formula & space group & method & energy of formation [eV per atom] \\
\hline
Ag2MgF5 & Pbcn & r2SCAN meta-GGA & -2.1 \\
tetragonal Co$_{2}$O$_{5}$P & #141 & r2SCAN+U & -1.8 \\